Calculated properties

| Formula | Symmetry | System | Functional | Remark | Result |
|---|---|---|---|---|---|
| tetragonal FePt2Ni | P4/mmm, no. 123 | uniaxial [001] strain of -0.75% | r2SCAN | - | lowest optical phonon at the zone centre (negative if imaginary) 103.8 cm⁻¹ |
| trigonal VWS3Se | P3m1, no. 156 | - | rVV10 | without LO-TO splitting | top optical phonon 406 cm⁻¹ |